Calculated properties

crystal, space group, system, functional, result
BiTlTeSe, C2/m, -, MACE-MPA-0 (machine-learned potential), G_VRH 14.71 GPa; VRH Young's modulus 37.74 GPa
Ni2Pd2GeSi3, Pm, +1% biaxial strain in the (001) plane, SCAN, calculated VBM–CBM gap 0.00 eV